Simulation summary

Crystal & Space group & Functional & Result \\
\hline
Sr2Pt3AgSb4 & P-4m2 & r2SCAN & ε_2 at 0.5 eV excluding the intraband (Drude) term 46; ε_2 at 0.75 eV excluding the intraband (Drude) term 36; ε_2 at 1 eV excluding the intraband (Drude) term 31; ε_2 at 1.25 eV excluding the intraband (Drude) term 23; ε_2 at 1.5 eV excluding the intraband (Drude) term 17; ε_2 at 2 eV excluding the intraband (Drude) term 7.7 \\
Ca2Ir3PdGe4 & P-4m2 & r2SCAN & ε_2 at 0.5 eV excluding the intraband (Drude) term 70; ε_2 at 0.75 eV excluding the intraband (Drude) term 60; ε_2 at 1 eV excluding the intraband (Drude) term 43; ε_2 at 1.25 eV excluding the intraband (Drude) term 38; ε_2 at 1.5 eV excluding the intraband (Drude) term 31; ε_2 at 2 eV excluding the intraband (Drude) term 12 \\
Hf3Zr3TaN8 & R-3m & r2SCAN & ε_2 at 3 eV excluding the intraband (Drude) term 4.0; ε_2 at 5 eV excluding the intraband (Drude) term 3.1 \\
KZnIn6 & P4/mmm & r2SCAN & ε_2 at 0.5 eV excluding the intraband (Drude) term 105; ε_2 at 0.75 eV excluding the intraband (Drude) term 74; ε_2 at 1 eV excluding the intraband (Drude) term 45; ε_2 at 1.25 eV excluding the intraband (Drude) term 37; ε_2 at 1.5 eV excluding the intraband (Drude) term 30; ε_2 at 2 eV excluding the intraband (Drude) term 19 \\
V3Si2 & P4/mbm & r2SCAN & ε_2 at 0.5 eV excluding the intraband (Drude) term 57; ε_2 at 0.75 eV excluding the intraband (Drude) term 46; ε_2 at 1 eV excluding the intraband (Drude) term 38; ε_2 at 1.25 eV excluding the intraband (Drude) term 31; ε_2 at 1.5 eV excluding the intraband (Drude) term 27; ε_2 at 2 eV excluding the intraband (Drude) term 21 \\
Mn2CrAl & P4/mmm & r2SCAN & ε_2 at 0.5 eV excluding the intraband (Drude) term 17; ε_2 at 0.75 eV excluding the intraband (Drude) term 16; ε_2 at 1 eV excluding the intraband (Drude) term 28; ε_2 at 1.25 eV excluding the intraband (Drude) term 25; ε_2 at 1.5 eV excluding the intraband (Drude) term 22; ε_2 at 2 eV excluding the intraband (Drude) term 16 \\
Co5Si & Cmmm & r2SCAN & ε_2 at 0.5 eV excluding the intraband (Drude) term 82; ε_2 at 0.75 eV excluding the intraband (Drude) term 44; ε_2 at 1 eV excluding the intraband (Drude) term 29; ε_2 at 1.25 eV excluding the intraband (Drude) term 24; ε_2 at 1.5 eV excluding the intraband (Drude) term 18; ε_2 at 2 eV excluding the intraband (Drude) term 17 \\
Sc3MnRh4 & R-3m & r2SCAN & ε_2 at 0.5 eV excluding the intraband (Drude) term 41; ε_2 at 0.75 eV excluding the intraband (Drude) term 55; ε_2 at 1 eV excluding the intraband (Drude) term 48; ε_2 at 1.25 eV excluding the intraband (Drude) term 37; ε_2 at 1.5 eV excluding the intraband (Drude) term 26; ε_2 at 2 eV excluding the intraband (Drude) term 14 \\
Mg3Cu4 & I4/mmm & r2SCAN & ε_2 at 0.5 eV excluding the intraband (Drude) term 70; ε_2 at 0.75 eV excluding the intraband (Drude) term 34; ε_2 at 1 eV excluding the intraband (Drude) term 16; ε_2 at 1.25 eV excluding the intraband (Drude) term 7.5; ε_2 at 1.5 eV excluding the intraband (Drude) term 5.4; ε_2 at 2 eV excluding the intraband (Drude) term 16 \\
WRh2Pt & Ama2 & r2SCAN & ε_2 at 0.5 eV excluding the intraband (Drude) term 87; ε_2 at 0.75 eV excluding the intraband (Drude) term 49; ε_2 at 1 eV excluding the intraband (Drude) term 44; ε_2 at 1.25 eV excluding the intraband (Drude) term 36; ε_2 at 1.5 eV excluding the intraband (Drude) term 41; ε_2 at 2 eV excluding the intraband (Drude) term 42 \\
La2Pt3Au4 & Fmmm & r2SCAN & ε_2 at 3 eV excluding the intraband (Drude) term 12; ε_2 at 5 eV excluding the intraband (Drude) term 8.5 \\
La2Ga3Al & Fmmm & r2SCAN & ε_2 at 3 eV excluding the intraband (Drude) term 14; ε_2 at 5 eV excluding the intraband (Drude) term 9.0 \\
Ta2Nb2Rh & I4/mmm & r2SCAN & ε_2 at 3 eV excluding the intraband (Drude) term 15; ε_2 at 5 eV excluding the intraband (Drude) term 14 \\
Pd6Ag5Ga & Immm & r2SCAN & ε_2 at 3 eV excluding the intraband (Drude) term 9.0; ε_2 at 5 eV excluding the intraband (Drude) term 4.6 \\
La2ScSn & P4/mmm & r2SCAN & ε_2 at 0.5 eV excluding the intraband (Drude) term 94; ε_2 at 0.75 eV excluding the intraband (Drude) term 42; ε_2 at 1 eV excluding the intraband (Drude) term 30; ε_2 at 1.25 eV excluding the intraband (Drude) term 30; ε_2 at 1.5 eV excluding the intraband (Drude) term 23; ε_2 at 2 eV excluding the intraband (Drude) term 19 \\
Ca3IrIn3Sn2 & P-62m & r2SCAN & ε_2 at 0.5 eV excluding the intraband (Drude) term 12; ε_2 at 0.75 eV excluding the intraband (Drude) term 14; ε_2 at 1 eV excluding the intraband (Drude) term 18; ε_2 at 1.25 eV excluding the intraband (Drude) term 21; ε_2 at 1.5 eV excluding the intraband (Drude) term 28; ε_2 at 2 eV excluding the intraband (Drude) term 21 \\